WMo, (111) film, about 7 Å thick, with Ta for the outermost W / DFT-PBEsol / avg. NN distance r_NN 2.612 Å / thickness between the outermost atoms 6.070 Å / distance from a substituted site to the nearest host atom in the film 2.628 Å
orthorhombic Ni5Si (space group Cmmm), (010) surface, film 10.2 angstroms in thickness / DFT-PBEsol / avg. NN distance r_NN 2.386 Å / slab thickness d between the centres of the outermost atoms 8.350 Å / minimum interatomic distance 2.366 Å
monoclinic AlZnLa (space group C2/m), (110) surface, film 11.8 angstroms in thickness / DFT (r2SCAN) / avg. NN distance r_NN 2.758 Å / slab thickness d between the centres of the outermost atoms 10.37 Å / minimum interatomic distance 2.494 Å
Zr2WGe2 (space group P4/mbm), (100) surface, 10.2 Å film / DFT (r2SCAN) / avg. NN distance r_NN 2.667 Å / slab thickness d between the centres of the outermost atoms 9.091 Å / minimum interatomic distance 2.546 Å
ScLa2Ge2, (100) slab, thickness ≈ 8 Å, indices referred to the ordered cell, Lu substituted for the outermost La / DFT-PBEsol / avg. NN distance r_NN 2.792 Å / thickness between the outermost atoms 5.691 Å / distance from a substituted site to the nearest host atom in the film 2.907 Å
orthorhombic ScLaC (space group Pmmn), (010) surface, film 4.6 angstroms in thickness / DFT (r2SCAN) / avg. NN distance r_NN 2.288 Å / slab thickness d between the centres of the outermost atoms 2.425 Å / minimum interatomic distance 2.175 Å
tetragonal PtTa (space group P4/mmm), (101) surface, film 13.8 angstroms in thickness / DFT (r2SCAN) / avg. NN distance r_NN 2.772 Å / slab thickness d between the centres of the outermost atoms 11.52 Å / minimum interatomic distance 2.744 Å
AuNb2, (100) slab, approximately 8 Å thick, with W on the outermost Nb sites / DFT-PBEsol / avg. NN distance r_NN 2.695 Å / thickness between the outermost atoms 6.992 Å / distance from a substituted site to the nearest host atom in the film 2.553 Å
SrSn4 (space group Cmcm), (110) surface, 9.1 Å film / DFT (r2SCAN) / avg. NN distance r_NN 3.074 Å / slab thickness d between the centres of the outermost atoms 7.688 Å / minimum interatomic distance 2.879 Å
AlB2-type ScB2 (space group P6/mmm), (10-11) surface, 8.5 Å film / DFT (r2SCAN) / avg. NN distance r_NN 1.984 Å / slab thickness d between the centres of the outermost atoms 6.736 Å / minimum interatomic distance 1.743 Å
orthorhombic PtNb4 (space group Fmmm), (100) surface, film 3.4 angstroms in thickness / DFT (r2SCAN) / avg. NN distance r_NN 2.513 Å / slab thickness d between the centres of the outermost atoms 1.750 Å / minimum interatomic distance 2.414 Å
TiNi4Cu3 (space group I4/mmm), (100) surface, 3.6 Å film / DFT (r2SCAN) / avg. NN distance r_NN 2.389 Å / slab thickness d between the centres of the outermost atoms 2.327 Å / minimum interatomic distance 2.377 Å
Sn6Co4Ca, (001) slab, thickness ≈ 9 Å, indices referred to the ordered cell, Si substituted for the outermost Sn / DFT-PBEsol / avg. NN distance r_NN 2.456 Å / thickness between the outermost atoms 8.010 Å / distance from a substituted site to the nearest host atom in the film 2.250 Å
monoclinic SnSc5Te5 (space group C2/m), (100) surface, film 12.2 angstroms in thickness / DFT (r2SCAN) / avg. NN distance r_NN 2.860 Å / slab thickness d between the centres of the outermost atoms 10.81 Å / minimum interatomic distance 2.769 Å
AlB2-type hafnium diboride, (10-11) surface, film 6.4 angstroms in thickness / DFT (r2SCAN) / avg. NN distance r_NN 1.983 Å / slab thickness d between the centres of the outermost atoms 4.745 Å / minimum interatomic distance 1.754 Å
trigonal Cu3AgTi2 (space group P3m1), (11-20) surface, film 8.1 angstroms in thickness / DFT (r2SCAN) / avg. NN distance r_NN 2.462 Å / slab thickness d between the centres of the outermost atoms 7.839 Å / minimum interatomic distance 2.318 Å